## hydroxylated m-ZrO2(-111) surface (4.5 bridging OH/nm²), reaction O-H* + Ru(EtCp)2 → O-Ru(EtCp)* + EtCpH (Ru(EtCp)2 = bis(ethylcyclopentadienyl)ruthenium) at a full inhibitor layer of 3-hexyne (bound by hexyne + H* → C6H11*; 3.0 per nm²), less one molecule per cell,, surface cell area 1.33 nm², p = 10 Pa
transition-state theory on ωB97M-V//r²SCAN+rVV10 results
remark: not checked against measurements; the reference layer relaxed to a lower form; with estimated vibrations
log10(net TOF / s⁻¹) at 150 °C, without competing reactions: -23.4
log10(net TOF / s⁻¹) at 250 °C, without competing reactions: -18.0
log10(net TOF / s⁻¹) at 350 °C, without competing reactions: -14.3

## cubic tantalum(IV) carbide [Fm-3m, no. 225], B bound to the Ta vacancy, 3 C around B, vacancy creation plus B insertion, α-boron and elemental Ta reservoirs
r²SCAN+rVV10 on rescaled r²SCAN geometries results
remark: not checked against measurements
E_sol (no ZPE): 4.27 eV

## cubic nickel disilicide(3 3 1) surface [Fm-3m, no. 225], outer planes as cut: Si/Si/Ni/Si at depths of 0.0/0.6/0.9/1.2 Å
rev-vdW-DF2 results
remark: not checked against measurements
vacuum work function: 5.03 eV
lab value: NiSi2 (Fm-3m): work function = 5.03 eV

## cubic boron monophosphide, Al_{B}
DFT (r2SCAN) results
nearest-neighbour Al–P distance, charge state 0: 2.17 Å
Al off-site displacement, q = 0: 0.01 Å

## aqueous-phase conversion of [Ga(C2O4)(H2O)4]⁺ to [Ga(C2O4)(OH)(H2O)3] with release of H⁺, ligand, in any protonation state: oxalate
r²SCAN-D4/SMD//B3LYP-D4 with no outer waters and a literature proton hydration energy results
remark: the same calculation in ωB97M-V/SMD missed its lab check; the method's mean absolute error on like measurements is 4.0 log units
pKa value at 25 °C: -0.4

## InGaZnO4:Zr (R3m) at a doping concentration of 7.7×10²⁰ cm⁻³ (6.25% of Ga replaced), crystalline, separate Ga and Zn layers, periodic dopants (q = 0), undoped r2SCAN cell, w/o SOC
DFT (r2SCAN) results
remark: not checked against measurements
EF − EC: 0.970 eV

## alpha-quartz silicon(IV) oxide, Ge_{Si}–B_{Si} center, charge 0, spin 1/2, about C1 symmetry, nucleus: Si with 4 O at 1.61 to 1.62 Å, 3.33 Å from the atom with the most spin
hybrid DFT (HSE06) results
N↑ − N↓ in the atom's Voronoi cell: 0.000 electrons

## hydroxylated bixbyite In2O3(111), OH_br density = 3.4 nm⁻² (br = bridging), reaction O-H* + MoO2Cl2 → O-MoO2Cl* + HCl (first ligand exchange), 1.78 nm² surface cell
r²SCAN+rVV10 results
remark: this method missed its lab check on barriers; a more strongly bound state lies off this path
activation barrier relative to the adsorbed state: 0.75 eV
overall barrier height, largest energy difference between any state and a later, higher one, counting desorption: 0.97 eV

## monoclinic HfO2 [P21/c], Os on Hf's site, net spin 1 μB at charge -3 and 0 μB at charge -4, in a metastable form at charge -3
DD-r²SCAN results
remark: one charge is never the lowest (negative U); the host also self-traps holes; such values missed their lab check
spectral width of the emission at T = 0 K (h⁺ capture, initial q = -4): 0.51 eV

## the gas-phase dissociation Si(NSi2H6) → Si + NSi2H6
r²SCAN-D4//ωB97X-D3(BJ) results
remark: not checked against measurements
bond dissociation energy (BDE) at 0 K: 4.34 eV

## InGaZnO4 (amorphous, low density, 4.75 g/cm³), Zn atom (bonded to 3 O; 2.40 Å from the defect) at an O vacancy holding two H (charge +2; as one H on metal and a hydroxyl; the missing O was bonded to 2 In and 1 Ga; nearest metals Ga at 1.7 Å, In at 2.0 Å, In at 2.3 Å, In at 3.6 Å and Zn at 4.6 Å)
LAK on r²SCAN geometries results
remark: such values missed their lab check; a learned potential made the glass
⁶⁷Zn quadrupolar coupling constant C_Q: 54.3 MHz

## excess chlorine atom in a-Ti35Si22N43, in one cell, at the most stable site, with nearby atoms Ti 2.51, Ti 2.56, Ti 2.70, Ti 3.05, Ti 3.09 Å away, without zero-point energy
DFT (r2SCAN) results
remark: not checked against measurements; the glass itself settled at a site, which makes this unsure; a most stable site has a host atom moved to another place, and a lower one may have been missed; a learned potential made the glass
E_sol (most stable site, per atom, vs. Cl2 gas): -2.83 eV

## Mg/Ta co-substituted anatase TiO2 with 2 Mg and 4 Ta on the Ti sublattice per 12 f.u., space group P-1, lowest-energy configuration sampled, fully relaxed at zero pressure, a ≤ b in the parent anatase frame
PBEsol on r²SCAN+rVV10 geometries results
remark: not checked against measurements
avg. Ti Born effective charge (BEC, aa component): 6.55 e
mean Born effective charge Z*bb of Ti: 5.99 e
Born effective charge along c averaged over all Ti ions: 5.28 e
avg. Ta Born effective charge (BEC, aa component): 6.46 e
mean Born effective charge Z*bb of Ta: 7.23 e
Born effective charge along c averaged over all Ta ions: 6.32 e

## cluster of 3 Au atoms on the bare TiN(100) surface, best structure from the search, no reaction with the substrate
RPBE results
remark: the same calculation in r2SCAN+rVV10 missed its lab check
cluster binding energy per atom vs. separated adatoms on the surface (positive = bound): -0.02 eV
adatom detachment energy (one atom, final state an isolated adatom): 0.16 eV
formation energy per atom relative to the bulk metal: 0.41 eV
binding energy per atom relative to free atoms (positive = bound): 2.04 eV

## otherwise H-covered Ge(110), band of the wag of SiH2 bonded to Ge and Si (one mode per cell) at the reacting site after the step Si2H6(g) → Si2H5* + H* (at two bonded surface atoms (bare Ge and bare Ge)), 1.4 nm² cell
r²SCAN+rVV10 results
remark: not checked against measurements; this method's intensities are noisy on Si and Ge, and weak ones by twofold or more; the product may have lower forms
IR band intensity per simulation cell (electric field along the surface normal): 65 km/mol

## gaseous CF2=C=CF2, name: tetrafluoroallene
ωB97X-D3(BJ) results
vibrational zero-point energy: 0.740 eV
lowest harmonic frequency: 93 cm^-1
maximum harmonic wavenumber ν̃_max: 2163 cm^-1

## bare (110) face of tungsten, bis(ethylbenzene)molybdenum adsorbed on a full inhibitor layer of (dimethylamino)trimethylsilane (bound by SiMe3(NMe2) → SiC5H14N* + ½ H2; 2.0 per nm²), surface cell area 1.48 nm², p = 10 Pa
transition-state theory on optB88-vdW//r²SCAN+rVV10 results
remark: not checked against measurements; a structure isn't fully relaxed; with estimated vibrations
lg θeq for molecular adsorption at 250 °C, with no reactions considered: -5.8

## gas-phase reaction Ru(C2H5)Cp(CO) + Si(OOH)(OSiH3)3 → RuH(OOSi(OSiH3)3)(C2H5)Cp(CO), second reactant: a molecular model of a hydroperoxide; surface modeled: silica
PW6B95-D3(BJ)//ωB97X-D3(BJ) results
remark: not checked against measurements
H(TS) − H(separated reactants) at 298 K on the singlet (S = 0) surface: 54.0 kJ/mol

## ligand loss from adsorbed Ru(cyclo[CCHCHCHCHCH])(chd) to give Ru(chd)* and cyclo[CCHCHCHCHCH]* on Ru(10-11), chd: 1,3-cyclohexadiene
rev-vdW-DF2 results
remark: this method puts whole depositions too far uphill
energy of reaction with all species adsorbed separately: -0.20 eV

## Mo(110), with half a layer of O in threefold hollows (2×1), F atom (bonded to C; one of 6 alike) of intact adsorbed hexafluoroacetylacetone (enol), coverage 0.89 per nm²
r²SCAN on r²SCAN+rVV10 geometries results
remark: at best metastable, as a reacted form is lower
initial-state Bader charge of F (no core hole): -0.67 e
net Bader charge of the core-ionized fluorine atom, core-hole charge included: 0.04 e
adsorbate's uptake of Bader electrons in response to core ionisation (overstates the charge transfer): 0.37
range of initial-state F 1s core-level shifts among like atoms (max − min): 0.39 eV

## monoclinic (P21/c) Hf0.5Zr0.5O2 with Sc on 6.25% of the cation sites and compensating vacancies on 1.56% of the O sites, clamped to the polar phase's (111) plane at +1% biaxial strain, in its own lowest orientation, one quasi-random Hf15Zr15Sc2O63 cell
DFT (PBEsol) results
remark: not checked against measurements
short lattice constant of the pseudocubic cell: 4.925 Å
intermediate pseudocubic lattice constant: 5.082 Å
max(apc, bpc, cpc): 5.286 Å

## α-NaHg, r2SCAN-relaxed structure, c < a < b
LAK results
Fermi velocity averaged over the Fermi surface: 8.93 ×10⁵ m/s

## perovskite SrTiO3 with 3 Ba for Sr in 4 formula units, lowest arrangement found, (111) film at 0% biaxial strain, space group Pm
r²SCAN+rVV10 results
remark: not checked against measurements; for one orientation of the dopants
mean bond distance around Ba: 2.818 Å
shortest Ba bond length: 2.750 Å
effective CN of Ba atoms: 11.9
maximum displacement d_max of Ba from its ideal site: 0.09 Å
mean bond distance around Sr: 2.780 Å
shortest Sr bond length: 2.693 Å

## an isolated pair of neutral N and Hf atoms, lowest electronic state found
scalar-relativistic r²SCAN results
E_HOMO at R = 0.5 Å: -3.73 eV
E_HOMO at R = 0.6 Å: -3.82 eV
E_HOMO at R = 0.7 Å: -3.16 eV
E_HOMO at R = 0.8 Å: -2.57 eV
E_HOMO at R = 0.9 Å: -2.65 eV
E_HOMO at R = 1 Å: -3.48 eV

## LaLuO3 perovskite, equilibrium Pnma lattice, pseudocubic a, b, c from shortest to longest, single domain under constant strain at 0 K
DFT (PBEsol) results
smallest principal component of the static permittivity tensor: 26.6
median eigenvalue of the static permittivity tensor εs: 30.1
largest principal component of the total (electronic + ionic) static dielectric tensor: 36.1

## Σ35 (513)[11-2] symmetric tilt grain boundary in fcc Ag
DFT (r2SCAN) results
remark: this method missed its lab check
γGB: 0.457 J/m²
excess volume per unit interface area: 0.29 Å

## extra H atom at an interstitial site in an Pt(111)/a-Al2O3/Pt(111) sandwich, at interface 1, 1.1 Å away from the last atomic plane of the electrode, 9.9×10¹³ cm⁻²
DFT (r2SCAN) results
remark: one site in one model; not checked against measurements
defect formation energy, EF set by the metal electrode, μ from the total energy of the H2 molecule: -0.41 eV

## Pca2₁ HfO2 with 6.25% In on cation sites, compensated by vacancies on 1.56% of O sites, (111) film, biaxial strain ε = 0%, one quasi-random cation arrangement in a Hf30In2O63 cell
r²SCAN+rVV10 results
crystal volume per cation-sublattice site: 33.31 Å³
average anion off-centring along the polar direction, relative to the fluorite sites: 0.268 Å
average in-plane normal stress, (σ1 + σ2)/2, tension positive: 0.2 GPa

## gaseous SiOF2⁻, doublet, anion of: difluorooxosilicon
ωB97X-D3(BJ) results
vibrational zero-point energy: 0.225 eV

## aqueous half-reaction [RuO4(OH)]⁻ + H⁺ + e⁻ ⇌ [RuO4]⁻ + H2O
r²SCAN-D4/SMD//B3LYP-D4 with 12 explicit outer waters results
remark: the method's mean absolute error on like measurements is 0.30 V; a relaxation didn't converge
E°_red (vs. SHE): 1.65 V

## Ga-doped, O-deficient tetragonal Hf0.5Zr0.5O2 (P42/nmc) with Ga on 6.25% of cation sites and compensating vacancies on 1.56% of O sites, +3% biaxial strain relative to the polar phase's (111) plane, lowest-energy orientation for this phase, one Hf15Zr15Ga2O63 SQS cell
DFT (r2SCAN) results
remark: the same calculation in r2SCAN+rVV10 missed its lab check; the tetragonal cell is distorted, and is tetragonal only on average
energy with respect to the monoclinic-phase film: 22.2 meV per formula unit

## bare (0001) face of cobalt, bis(ethylcyclopentadienyl)ruthenium adsorbed on a full inhibitor layer of acetylacetone (enol) (bound by Hacac → C5H7O2* + ½ H2; 2.7 per nm²), less one molecule per cell,, surface cell area 1.47 nm², p = 10 Pa
transition-state theory on rev-vdW-DF2//r²SCAN+rVV10 results
remark: not checked against measurements; with estimated vibrations
lg θeq for molecular adsorption at 250 °C, with no reactions considered: -7.1